Computed values

Calculations on the (110) surface plane of monoclinic TiPt2CuAl2 (P2/m) (d_slab = 3.8 Å) with HSEsol (remark: doubtful: it includes the strain energy of another functional's geometry) yield a surface energy of 1.37 J/m2. Calculations on orthorhombic Zr6AlGaN2 (Amm2) with r²SCAN yield a density of 6.441 g/cm³, a mean distance to the nearest neighbour of 2.389 Å, a lattice constant a of 8.913 Å, a lattice constant b of 3.384 Å, a lattice constant c of 11.49 Å and a mean distance from Al to its 8 nearest neighbours of 2.905 Å.